- vacancy-ordered double perovskite Cs<sub>2</sub>WCl<sub>6</sub> (Fm-3m): DFT-PBE Poisson's ratio (Hill average) 0.294, longitudinal speed of sound in a polycrystal 1.974 km/s, transverse speed of sound in a polycrystal 1.067 km/s, elastic Debye temperature 111.0 K
- tetragonal HfTi<sub>2</sub>NbN<sub>4</sub> (P4mm): PET-MAD-S 1.6 (machine-learned potential) formation energy -1.75 eV/atom